Calculated properties

| Compound | Symmetry | Method | Result |
|---|---|---|---|
| AgGaI3Br | P1 | r²SCAN+rVV10 | me* 0.89 m_0 |
| intermetallic Y3Pt4In7 | C2/m, monoclinic | r2SCAN meta-GGA | formation enthalpy -0.82 eV/atom |
| silver platinum chloride (Ag6PtCl12) | R-3, rhombohedral | r²SCAN+rVV10 | number of electrons in occupied 4d states per Ag atom 9.8; occupied Ag 4d band center relative to the Fermi level -2.62 eV; number of electrons in occupied 5d states per Pt atom 8.0; occupied Pt 5d band center relative to the Fermi level -4.47 eV; number of electrons in occupied 3p states per Cl atom 5.4; occupied Cl 3p band center relative to the Fermi level -3.09 eV |
| La4SnSbS2 | P2/m, monoclinic | r²SCAN+rVV10 | unscreened free-carrier plasma energy ħω_p 2.96 eV; position of the lowest plasmon resonance 11.35 eV; percentage of solar radiation absorbed by an opaque slab 64 %; T_lum (film thickness 10 nm) 45 %; width of the energy range where the principal components of Re ε differ in sign 0.00 eV; mean imaginary part of the interband dielectric function from 800 to 2500 nm 8.8 |
| intermetallic MgIrZn | Imma, orthorhombic | r2SCAN meta-GGA | size of the spin moment per iridium atom with spin-orbit interaction included 0.06 μ_B |
| CsYSnBr6 | P312 | r²SCAN+rVV10 | D_calc 3.69 g/cm3 |
| Sn3Ge2Te6 | R-3m, rhombohedral | r²SCAN+rVV10 | wavelength of the dip in R(λ) 450 nm; R at the reflectance dip 61 % |
| zirconium titanium silver nitride (ZrTi2AgN) | P4/mmm, tetragonal | r2SCAN meta-GGA | number of electrons in occupied 4d states per Zr atom 3.0; occupied Zr 4d band center relative to the Fermi level -2.21 eV; number of electrons in occupied 3d states per Ti atom 2.8; occupied Ti 3d band center relative to the Fermi level -1.70 eV; number of electrons in occupied 4d states per Ag atom 9.7; occupied Ag 4d band center relative to the Fermi level -5.15 eV |